crystal  symmetry  case  theory  remark  result
GeSc2Se2Te2  -  sheet  PBE  doubtful  ionization energy 5.9 eV
ordered Zr0.5Ti0.5SnTe4  P2/m  -  PBE+D3(BJ)  -  density 6.592 g/cm³; mean nearest-neighbor separation 2.843 Å; lattice parameter a 7.301 Å; b 3.860 Å; unit-cell edge length c 12.50 Å; lattice parameter β (conventional cell) 92.06 degrees
AlBN2  P3m1  -3.6% biaxial strain in the (0001) plane  HSE06  doubtful: it includes the strain energy of another functional's geometry  elastic strain energy 22.92 meV per atom
CdSnTe3  R3m  +3% uniaxial strain along [1-100]  PBE  -  average strain perpendicular to the loading direction -1.002 %
phosphorus pentaselenide  Fdd2  -  optB88-vdW  -  calculated band-gap energy 0.3 eV
ordered Sn0.5Ge1.5SiN4  Pm  +1.6% biaxial strain in the (001) plane  PBEsol  -  V/N 13 Å³/atom
Ge5Si  P3m1  at 1 GPa  PET-OMat-S (machine-learned potential)  -  lowest zone-centre optic mode frequency (negative when imaginary) 54.53 cm-1
CuPt-ordered In0.5Ga0.5Sb  -  +1.5% biaxial strain in the (0001) plane  PBEsol  -  V/N 32 Å³/atom
Au4InAgSn6  P3m1  -  PBEsol  -  density 10.16 g/cm³; mean nearest-neighbor separation 2.814 Å; lattice parameter a 4.406 Å; unit-cell edge length c 16.75 Å; mean distance d_avg of the 8 nearest atoms from the In site 2.995 Å
ordered WSe0.25S1.75  Cm  -2.4% biaxial strain in the (100) plane  PET-OMat-S+D3(BJ) (machine-learned potential)  -  V/N 17 Å³/atom
ordered Sn0.25Ge0.25Si0.5O2  Immm  at 12 GPa  PBEsol+D3  -  effective mass of electrons 0.34 m_e
CaZnO2  P3m1  -4.5% biaxial strain in the (11-20) plane, other dimensions held  LDA  -  mean nearest-neighbor separation 1.955 Å; minimum first-shell distance around Zn 1.884 Å; d_max from Zn to its first coordination shell 1.995 Å
ordered MgSn0.5Si0.5O3  R3  -  PBE  -  incompressibility 157 GPa
Cr2Cu2C  P4/mmm  -  PET-OMat-S (machine-learned potential)  not the ground state  lowest zone-centre optic mode frequency (negative when imaginary) 49.60 cm-1
Li5HfNAs2  P4/mmm  -  LDA  -  calculated band-gap energy 0.0 eV
Li3Ga  Fm-3m  -  MACE-MPA-0 (machine-learned potential)  -  isotropic aggregate V_P 4.243 km s⁻¹; shear sound speed (polycrystalline) 2.497 km s⁻¹; Debye temperature Θ_D from the average sound velocity 325.2 K